Simulation summary

SrRhGeSi2 [I4mm] | hybrid DFT (HSE06) | energy of formation: -0.65 eV/atom